Computed values

When a neutral Li vacancy (next to 4 In and 4 Li) in Li2AgIn (space group F-43m) (32-atom cell, from the pure elements) is calculated with PBEsol, the formation energy E_f is 1.01 eV.

We ran PET-OMat-S (machine-learned potential) on a neutral Ge vacancy in WGeSi (space group I4mm) (27-atom cell, from the pure elements) and found that its formation energy E_f is 1.67 eV.

We ran LDA on neutral gallium on the aluminum site (site 2 of 2) in GaAl2InO6 (space group R3) (vs. pure elements, 40 atoms/cell) (remark: doubtful: it includes the strain energy of another functional's geometry) and found that its formation energy E_f is 2.86 eV.

We ran r2SCAN on neutral lead on the hafnium site in Hf2ZrMoPb2 (space group C2/m) (vs. pure elements, 36 atoms/cell) and found that its formation energy E_f is 1.93 eV.

We ran r2SCAN+rVV10 on a neutral hydrogen interstitial in GaAl3N4 (space group P-43m) (vs. pure elements, 32 atoms/cell) (remark: doubtful: it includes the strain energy of another functional's geometry) and found that its formation energy E_f is 3.72 eV.

When neutral selenium on the cadmium site in CdZn3SeSTe2 (space group Cm) (vs. pure elements, 32 atoms/cell) is calculated with PET-OMat-S+D3(BJ) (machine-learned potential), the formation energy E_f is 2.03 eV.

When a neutral Ga vacancy (next to 4 As) in Ga2Al2As3Sb (space group R3m) (32-atom cell, from the pure elements) is calculated with SevenNet-l3i5+D3(BJ) (machine-learned potential), the formation energy E_f is 2.07 eV.

When neutral tin on the copper site in CuInSn2P4 (space group I-4) (vs. pure elements, 32 atoms/cell) is calculated with PBEsol, the formation energy E_f is 2.63 eV.

When a neutral S-on-Se antisite in Zn2SSe (space group R3m) (28-atom cell, from the pure elements) is calculated with r2SCAN+rVV10 (remark: doubtful: it includes the strain energy of another functional's geometry), the formation energy E_f is -0.38 eV.

When a neutral copper vacancy (site 2 of 2) in Cu2InAlO4 (space group P2/m) (vs. pure elements, 32 atoms/cell) is calculated with PW91 (remark: doubtful: it includes the strain energy of another functional's geometry), the formation energy E_f is 1.31 eV.

When a neutral oxygen vacancy (next to 6 Ce) in Ce2LaO3 (space group P-3m1) (vs. pure elements, 24 atoms/cell) is calculated with r2SCAN+D3(BJ)-ATM (remark: doubtful: it includes the strain energy of another functional's geometry), the formation energy E_f is 7.25 eV.

We ran MACE-MPA-0+D3(BJ) (machine-learned potential) on a neutral lithium interstitial in CdI2-type magnesium dichloride (27-atom host supercell, Mg-rich regime) and found that its formation energy E_f is -1.26 eV.

When a neutral iodine vacancy in B2 cesium iodide (32-atom host supercell, Cs-rich regime) is calculated with PBE, the formation energy E_f is 0.35 eV.

When a neutral oxygen vacancy in sinoite (disilicon dinitride oxide) (vs. pure elements, 30 atoms/cell) is calculated with PBE+D4 (remark: doubtful: it includes the strain energy of another functional's geometry), the formation energy E_f is 5.36 eV.

When a neutral gallium interstitial in In6GaAs7 (space group P1) (vs. pure elements, 28 atoms/cell) is calculated with PBEsol, the formation energy E_f is 1.79 eV.

When a neutral hydrogen interstitial in Li3Ag (space group Fm-3m) (32-atom host supercell, Ag-rich regime) is calculated with PBEsol, the formation energy E_f is -0.29 eV.

When neutral gallium on the indium site in In2GaAlO6 (space group P-6m2) (vs. pure elements, 30 atoms/cell) is calculated with RPBE (remark: doubtful: it includes the strain energy of another functional's geometry), the formation energy E_f is -1.00 eV.

We ran PBE+D3(BJ) on a neutral hydrogen interstitial in Sn3GeO8 (space group Cmmm) (vs. pure elements, 24 atoms/cell) (remark: doubtful: it includes the strain energy of another functional's geometry) and found that its formation energy E_f is 0.31 eV.

We ran r2SCAN on neutral nitrogen on the bromine site in ZnN4H8Br2 (space group C2/m) (vs. pure elements, 30 atoms/cell) and found that its formation energy E_f is 5.82 eV.

We ran r2SCAN+D3(BJ) on a neutral selenium vacancy (2-fold site) in orthorhombic antimony(III) selenide (40-atom host supercell, Sb-rich regime) and found that its formation energy E_f is 1.39 eV.

When neutral sulfur on the tin site (site 1 of 2) in TiSn2S3Se3 (space group P3m1) (vs. pure elements, 36 atoms/cell) is calculated with PBE+D3(BJ), the formation energy E_f is 2.15 eV.

When a neutral carbon interstitial in antimony arsenide (space group R3m) (32-atom host supercell, As-rich regime) is calculated with PBEsol, the formation energy E_f is 3.38 eV.

We ran PBE on neutral tellurium on the cadmium site in PbCdTe2 (space group R-3m) (vs. pure elements, 28 atoms/cell) (remark: doubtful: it includes the strain energy of another functional's geometry) and found that its formation energy E_f is 1.66 eV.

We ran PW91 on a neutral O vacancy in alpha-quartz GeO2 (space group P3221) (27-atom cell, O-rich) (remark: doubtful: it includes the strain energy of another functional's geometry) and found that its formation energy E_f is 2.79 eV.